* orthorhombic Zn₃S₂Se (010) in Imm2, No. 44, 17.3 Å film: r2SCAN meta-GGA surface energy 0.55 J/m²
* monoclinic strontium calcium nickel arsenide (SrCaNi₄As₄) in C2/m, No. 12, (010) slab, 4.1 Å film: WC (remark: doubtful: it includes the strain energy of another functional's geometry) surface energy 1.10 J/m²
* orthorhombic magnesium cadmium zinc telluride (MgCd₂Zn₂Te₅) in Imm2, No. 44, (010) slab, 4.5 Å film: SevenNet-l3i5 (machine-learned potential) surface energy 0.17 J/m²
* alpha-ThSiO₄ (110), 7.6 Å film: r2SCAN+D3(BJ)-ATM surface energy 1.38 J/m²
* monoclinic Al₂B₂N₃P (010) in Cm, No. 8, 4.0 Å film: DFT (PBE) surface energy 1.23 J/m²
* rhombohedral yttrium oxide (Y₂O₃) in R-3c, No. 167, (0001) slab, 5.1 Å film: optB86b-vdW (remark: doubtful: it includes the strain energy of another functional's geometry) surface energy 1.57 J/m² [lab value: Y2O3 (cubic, Ia-3): mean surface energy = 1.66 J/m² (surface enthalpy)]
* rhombohedral HgCdSSe (11-20) in R3m, No. 160, 8.5 Å film: r2SCAN meta-GGA surface energy 0.27 J/m²
* orthorhombic intermetallic Fe₂CoNi (100) in Imm2, No. 44, 4.9 Å film: DFT-LDA (remark: doubtful: it includes the strain energy of another functional's geometry) surface energy 3.10 J/m²